PBEsol+DMFT predicts that ordered Mo$_{0.5}$W$_{0.5}$N$_{2}$ in P-6m2 (SL with (m, n) = (1, 1)) has a largest lasting moment of a d shell in the paramagnet of 0.000 μB and a largest instantaneous moment of a d shell of 1.659 μB.